DFT results

compound; space group; system; functional; computed band gap [eV]
tetragonal B2NAs; P-4m2; -0.5% (110) biaxial strain; HSE06; 0.88